r²SCAN predicts that Hf4GaSb [P4/mcc] has a shortest Ga–Ga bond length of 2.76 angstrom, a shortest Sb–Sb bond length of 2.76 angstrom and a distance between the nearest hafnium and gallium atoms of 2.82 angstrom. r²SCAN predicts that Ac3Cu2CmO8 [P4mm] has a distance between the nearest copper and oxygen atoms of 2.02 angstrom, a Cm–O nearest-neighbor distance of 2.34 angstrom and a distance between the nearest actinium and oxygen atoms of 2.44 angstrom. r²SCAN predicts that Ti2W2C3 [C2/m] has a distance between the nearest titanium and carbon atoms of 2.10 angstrom and a distance between the nearest tungsten and carbon atoms of 2.10 angstrom. r²SCAN predicts that MgGaF5 [P212121] has a distance between the nearest gallium and fluorine atoms of 1.82 angstrom and a distance between the nearest magnesium and fluorine atoms of 1.91 angstrom.